DFT results

orthorhombic Ni₄PtMn₂Fe (Pmmm) by v2-sregTM (remark: not the ground state) → theoretical energy gap 0.00 eV
triclinic C₁₄H₁₀Br₄FeS₉ (P1̄) by rVV10 → net spin moment 0.13 Bohr magnetons per atom